| crystal | space group | case | functional | result |
|---|---|---|---|---|
| Nb2CSe2 | P3m1 | - | r2SCAN+rVV10 | total magnetic moment per atom 0.00 μB per atom |
| WS2 with 10^20.7 niobium dopant atoms per cubic centimetre, synthesized at 1000 °C with the anion share set to 0.5 | - | - | VASP (PBEsol with hybrid band edges) | log10 of the p-type carrier density in 1/cm³ 20.70; log₁₀(compensating charge density/cm⁻³) 12.21; supersaturation expressed as a chemical potential difference 0.327 eV |
| TlScTe2 | P-3m1 | (0001) face | r2SCAN+rVV10 | E_surf 0.30 J/m2 |
| Ca5HO4 | I4/m | (310) face | r2SCAN+rVV10 | vacuum work function 3.49 eV |